formula, symmetry, system, method, remark, formation energy [eV atom⁻¹], lab value
IrCo2NiPt4, P4/mmm, -, PET-OMat-S (machine-learned potential), -, 0.09, -
Tl3In3LuMg, P-4m2, -, PET-OMat-S (machine-learned potential), -, -0.11, -
gallium(II) sulfide (GaS), F-43m, -, PET-OMat-S (machine-learned potential), doubtful: it includes the strain energy of another functional's geometry, -0.20, GaS (P63/mmc): formation enthalpy = -194.1 kJ/mol (298 K)
MgSnO2, Cm, -, LDA, doubtful: it includes the strain energy of another functional's geometry, -2.14, -
TiSnNbSe6, Cm, -, PBE+D3(BJ), -, -0.73, -
HfSnO2S, P4/mmm, -, PBEsol, -, -1.92, -
CdSnSbBi, R3m, -, PBE, -, 0.01, -
AsTaBr8, P2/m, -, PBE+D3(BJ), -, -0.85, -
Bi3Pt2P, P2_1, -, PBEsol, -, -0.25, -
TiMgSe3, P4mm, -, SevenNet-l3i5+D3(BJ) (machine-learned potential), -, -0.77, -
Heusler TaRu2Al, Fm-3m, -, r2SCAN, -, -0.83, -
zinc(II) selenide (ZnSe), P6_3/mmc, -, rSCAN, doubtful: it includes the strain energy of another functional's geometry, -0.49, ZnSe (F-43m): formation enthalpy = -164.54 kJ/mol (298 K)
GeTiO4, Cmmm, -, PBE, -, -2.31, -
PtZrSb2Br2, Pm, -, rev-vdW-DF2, -, -0.62, -
MgCo6Ga6, P6/mmm, -, r2SCAN, doubtful, -0.17, -
silver(I) telluride (Ag2Te), Cmce, -, rev-vdW-DF2, doubtful: it includes the strain energy of another functional's geometry, 0.04, Ag2Te (orthorhombic): formation enthalpy = -36 kJ/mol (298 K)
SnSiS4, Fmm2, -, PBE, -, -0.41, -
SnSi3C4, Amm2, -, PBE, -, 0.10, -
InCdS2Cl, P2/m, -, PBE, doubtful: it includes the strain energy of another functional's geometry, -0.53, -
eta-carbide Ni2Mo4C, -, -, PBE, -, -0.11, -
TaVSe5, I4mm, -, TPSS, doubtful: it includes the strain energy of another functional's geometry, -0.21, -
GaInSc2O6, R3, -, PBE, -, -2.54, -
W2SeTe3, P3m1, -, PBE+D3(BJ), -, -0.17, -
Sn2Cu3Ag2Pd, Pm, -, revTPSS, doubtful: it includes the strain energy of another functional's geometry, -0.10, -
barium monogermanide (BaGe), P6_3/mmc, relaxed from the NiAs structure type, r2SCAN, -, -0.10, -
NbTaC2, P-6m2, -, PBE, -, -0.22, -
CuCo2, I4/mcm, -, MACE-MPA-0 (machine-learned potential), -, 0.39, -
Sn2WZrS8, C2/m, -, PBEsol, doubtful: it includes the strain energy of another functional's geometry, -0.77, -
SnSiO4, C2, -, revPBE, doubtful: it includes the strain energy of another functional's geometry, -1.87, -
Al3GaN4, Pmc2_1, "Pmc21 chemical order, 33% hetero-pairs", MACE-MPA-0 (machine-learned potential), -, -1.23, -
MoVN2, P-6m2, -, PBE, doubtful: it includes the strain energy of another functional's geometry, -0.63, -
Zn5PbS2Se4, Cm, -, PBEsol, -, -0.59, -